When Zr substituting for Ti (site 2 of 3) in Ti7VC4 in R3m (7.14% Zr) is calculated with HLE17, the mean density of states in a window of roughly ±0.4 eV centred on EF is 0.782 states/eV per atom.
When Zr substituting for Ta (16-fold site) in Ta in P63/mmc (1 in 36) is calculated with rev-vdW-DF2 (remark: doubtful: it includes the strain energy of another functional's geometry), the substitution energy E_sub is 0.0 eV.
When InSeO₃F in No. 2 is calculated with hybrid DFT (HSE06), the calculated minimum direct band gap is 5.285 eV.
We ran DFT (r2SCAN) on Bi substituting for W (next to 4 Mo and 4 W) in TaW₃Mo₂ in No. 123 (1 in 12) and found that its lattice constant a is 3.201 Å, its lattice parameter c is 9.598 Å, its average nearest-neighbor distance at the 8-coordinate dopant site is 2.833 Å and its change in average atomic volume is 1.821 %.
We ran WC on KGaS₂ in No. 33 (remark: doubtful: it includes the strain energy of another functional's geometry) and found that its formation enthalpy is -1.1 eV atom⁻¹.
When the (10-10) surface of Al5Si in P-62m (16.9 Å film) is calculated with HSE12s, the mean density of states in a window of roughly ±0.2 eV centred on EF is 0.371 states/eV per atom.
When MnNi₂Zn (110) in No. 225 (8.0 Å film) is calculated with r2SCAN+rVV10, the surface energy is 2.3 J m-2.
We ran r2SCAN+SOC on RuSn3Pb5 in Amm2 (remark: doubtful: the cell and its end members may not have kept one structure) and found that its E_mix (ref. RuSn₈ and RuPb₈, both P-62m) is 22.87 meV/atom.
When Cs₂AgAuCl₂Br₄ (100) in No. 139 (15.1 Å film) is calculated with HSEsol, the calculated bandgap energy is 1.9 eV.
We ran DFT (r2SCAN) on MgScCo₄B₄ in No. 123 and found that its mean density of states in a window of roughly ±0.4 eV centred on EF is 0.386 states/eV per atom.
When Ga substituting for Al (next to 6 Rh and 2 Ru) in RuRh₅Al₆ in No. 71 (1 in 12) is calculated with r2SCAN+SOC, the substitution energy E_sub is 0.9 eV.
When LaNiSb in No. 194 is calculated with DFT (r2SCAN), the mean density of states in a window of roughly ±0.2 eV centred on EF is 0.425 states/eV per atom.
When neutral interstitial Cu in Sn₅Ge₇ in No. 156 (36-atom cell, Sn-rich) is calculated with WC (remark: doubtful: it includes the strain energy of another functional's geometry), the E_form is 0.8 eV.
We ran rVV10 on a 2D sheet of Na₂TcI₆ in No. 148 (1 layer) and found that its mean density of states in a window of roughly ±0.2 eV centred on EF is 1.527 states/eV per atom.
We ran HISS on In substituting for Zn (site 1 of 2) in AgZn₂Ga in No. 160 (5.56% In) and found that its mean density of states in a window of roughly ±0.4 eV centred on EF is 0.237 states/eV per atom.
When ZrCu3 in C2/m is calculated with DFT (PBEsol), the mean density of states in a window of roughly ±0.4 eV centred on EF is 0.873 states/eV per atom.
When the (11-20) surface of SrCa3Cu4 in P3m1 (8.3 Å film) is calculated with hybrid DFT (HSE06) (remark: doubtful), the mean density of states in a window of roughly ±0.2 eV centred on EF is 0.503 states/eV per atom.
We ran mBEEF on Y₂Cu₂Se in No. 187 and found that its mean density of states in a window of roughly ±0.4 eV centred on EF is 0.582 states/eV per atom.
We ran optB88-vdW on the (010) surface of BaCuCrTe3 in P21/m (4.2 Å film) and found that its calculated bandgap energy is 0.2 eV.
We ran hybrid DFT (HSE06) on vanadium substituting for Cr in CrIr₃ in No. 221 (1 in 8) and found that its mean density of states in a window of roughly ±0.4 eV centred on EF is 0.533 states/eV per atom, its spin polarization ratio near the Fermi energy is 37.30 %, its total magnetic moment per cell is 11.27 μ_B and its highest spin magnetic moment among all atomic sites is 2.931 μ_B.
When a sheet of CuSO4 in P21/m (1 layer) is calculated with HSE06+D3(BJ) (remark: not the ground state), the valence band maximum below the vacuum level is 9.1 eV.
When Ti₄Nb₂CN₅ (100) in No. 12 (4.5 Å film) is calculated with HSEsol, the calculated bandgap energy is 0.0 eV.
We ran SevenNet-0 (machine-learned potential) on YMnNiGe₂ in No. 119 and found that its single-crystal elastic constant C44 is 31.14 GPa, its Poisson's ratio from the Hill-averaged bulk and shear moduli is 0.367, its polycrystalline P-wave velocity is 4.677 km/s, its transverse acoustic velocity vT in polycrystalline form is 2.141 km/s and its Debye temperature (elastic) is 281.8 K.
When B substituting for C (site 1 of 2) in β-Nb₂C in No. 162 (4.17% B) is calculated with DFT (r2SCAN), the lattice constant a is 5.438 Å, the lattice parameter c is 4.954 Å, the average nearest-neighbor distance at the 6-coordinate dopant site is 2.253 Å and the change in average atomic volume is 0.358 %.